Simulation summary

compound, space group, functional, calculated band gap [eV]
YSI, Pmmn, HSE06, 3.5
Na2FePdO4, P2/m, HSE06, 1.1
GaMg2Y3, P-3m1, r2SCAN, 0.0
In2MnTl2Cl6, C2/m, HSE06, 2.5
TiBa2OF6, Cc, GW (G0W0@r2SCAN), 7.2
CuAg2AsS4, I-4, HSE06, 1.3
TiCa5N4F2, Amm2, HSE06, 2.9
Au6Ca2Ba, Immm, HSE06, 0.0
C4H14Cl2N2O, C2/c, HSE06, 6.8
Sn3MgBr2Cl6, C2/m, HSE06, 2.8
KFe3(SeO4)2(OH)6, R-3m, HSE06, 3.3
Sn3MnCu2S8, R-3m, HSE06, 0.8